First-principles data

| formula | case | functional | remark | length of the new silicon–hydrogen bond in the reaction product [Å] |
|---|---|---|---|---|
| Si0.5Ge0.5(100)-(2×1), with one H on each dimer atom | etch step (*Ge)2(*GeH)SiH + H(g) → (*Ge)(*GeH)SiH2 + *Ge• (H• breaking the Si-Ge back bond, from the Si side), at a site with one Si that starts bonded to H at 1.49, Ge at 2.38, Ge at 2.39 and Ge at 2.45 Å, whose 2.39 Å bond breaks, 1.22 nm² cell | r2SCAN+rVV10 | one random arrangement of the alloy | 1.50 |
| Si(100)-(2×1), with one H on each dimer atom | etch step (*Si)SiH3 → *SiH + SiH2(g) (SiH2 leaving; once the site has reacted with 2 H2), 1.18 nm² cell | r2SCAN+rVV10 | may include the relief of strain in an etched pit | 1.48 |